Computed values

Hg₃ZnS₄ (010) surface (Cm), 10.1 Å thick film | r²SCAN+rVV10 | surface energy per unit area: 0.4 J m⁻²
Pd₄Au₃ (Immm) | PET-MAD-S 1.6 (machine-learned potential) | formation energy per atom: -0.1 eV atom⁻¹
NaAgC₂ (P4/mmm), neutral Ag antisite on the Na site, 32-atom cell, μi = μi(pure element) | DFT-PBEsol | formation energy E_f: 2.4 eV
MoSeTe (Imm2), two-dimensional (2D) nanosheet, 1L | rVV10 | conduction band minimum below the vacuum level: 4.0 eV
Ti₅TaCo₆ (010) surface (Cmmm), 12.5 Å thick film | r²SCAN+rVV10 (remark: doubtful) | work function Φ: 4.3 eV
ScAgHfS₄ (Imma) | DFT-PBEsol | formation energy per atom: -1.4 eV atom⁻¹
RhPt₂Cu₅ (I4/mmm) | MACE-MPA-0 (machine-learned potential) | formation energy per atom: -0.1 eV atom⁻¹
MgCd₄Se₅ (010) surface (Cm), 8.6 Å thick film | DFT-r2SCAN | surface energy per unit area: 0.4 J m⁻²
Cd₄HgSeTe₄ (Imm2) | MACE-MPA-0+D3(BJ) (machine-learned potential) | compression modulus: 39 GPa
Ti5IrGa2 (I4/mmm), Al substituting for Ga, 12.5% Al | r²SCAN+SOC | mean density of states in a window of roughly ±0.4 eV centred on EF: 0.774 states/eV per atom
Ba₅Ca (101̄0) surface (P6̄2m), 12.8 Å thick film | DFT-HSE06 (remark: doubtful: it includes the strain energy of another functional's geometry) | surface energy per unit area: 0.3 J m⁻²
Y2Ir3Ga (R-3m), Al substituting for Ga, 1 in 4 | DFT-HSE06 | mean density of states in a window of roughly ±0.4 eV centred on EF: 0.436 states/eV per atom
K₂PdS₂ (Immm) | r²SCAN+rVV10 | calculated widest gap in the density of states around EF: 1.282 eV | calculated energy separation between the highest filled and lowest empty states: 1.282 eV
Ta₃Mn (Pm3̄n), neutral missing Mn atom, in the manganese-rich limit, using a cell of 32 atoms | DFT-r2SCAN | formation energy E_f: 3.0 eV
LuPt2Si2 (P4/nmm) | DFT-HSE06 | mean density of states in a window of roughly ±0.4 eV centred on EF: 0.380 states/eV per atom
In₅GaNP₄As (R3) | DFT-r2SCAN | atomic volume: 23 Å3/atom
LaBi₂Sb₂ (001) surface (Cmcm), 9.5 Å thick film | DFT-r2SCAN (remark: doubtful) | mean density of states in a window of roughly ±0.2 eV centred on EF: 0.280 states/eV per atom
HfMoO4 (I41/amd) | DFT-HSE06 | calculated widest gap in the density of states around EF: 3.108 eV | calculated energy separation between the highest filled and lowest empty states: 3.108 eV | largest on-site spin moment: 1.468 μB
ZrRhPdAl (I-4m2) | AM05 (remark: doubtful: it includes the strain energy of another functional's geometry) | formation energy per atom: -0.9 eV atom⁻¹
Pd₈BiP₃ (Cm) | PET-MAD-S 1.6 (machine-learned potential) | compression modulus: 109 GPa
L12 TiPt₃, Y incorporated on the Ti sublattice, 1 of 8 replaced | DFT (LDA) | mean density of states in a window of roughly ±0.4 eV centred on EF: 0.582 states/eV per atom
BaSc₂S₃ (P3̄m1), In incorporated on the Sc sublattice, 1 of 8 replaced | MACE-MPA-0 (machine-learned potential) | substitutional energy: 3.3 eV
4H-germanium carbide | BEEF-vdW | calculated electronic band gap: 2.3 eV
ZrTiSi (P4/nmm) | BEEF-vdW | calculated electronic band gap: 0.0 eV
TiRh₃ (Pm3̄m), Bi incorporated on the Ti sublattice, 1 of 8 replaced | DFT-PBEsol (remark: doubtful) | substitutional energy: 2.7 eV
Ti₇VSi₈ (Pmmm), Hf incorporated on the Ti sublattice (site 5 of 5), x_Hf = 14.3% | DFT-PBEsol | mean density of states in a window of roughly ±0.4 eV centred on EF: 0.606 states/eV per atom
In₃GaS₄ (Pm), Se incorporated on the S sublattice (site 4 of 4), 1 of 16 replaced | DFT-PBEsol (remark: doubtful: it relaxed to a cell whose proportions differ from the given one's by over 8%) | substitutional energy: 0.2 eV
Hg₅ZnSeTe₅ (P1), neutral Zn antisite on the Hg site (site 3 of 5), 36-atom cell, μi = μi(pure element) | DFT-HSE06 (remark: doubtful: it includes the strain energy of another functional's geometry) | formation energy E_f: -0.7 eV
In₂Al₃P₂As₃ (Cm) | DFT-r2SCAN | cell length a: 7.047 Å | unit cell dimension b: 4.069 Å | unit-cell edge length c: 16.88 Å
germanium dioxide (I4̄), P incorporated on the O sublattice (site 2 of 2), 1 of 24 replaced | DFT-PBEsol | net μ_spin per cell: 1 μB | largest on-site spin moment: 0.478 μB
KBaSb (F-43m), Te substituting for Sb, 1 in 8 | DFT-r2SCAN (remark: doubtful: the k-mesh, or the interpolation on it, may be too coarse) | ⟨dNN⟩ (dopant site, 8-fold coordination): 3.641 Å | ΔV_atom/V_atom: 0.028 %
Ba₂Au₆Ge₃ (101̄0) surface (P6̄2m), 13.6 Å thick film | r²SCAN+SOC | calculated electronic band gap: 0.0 eV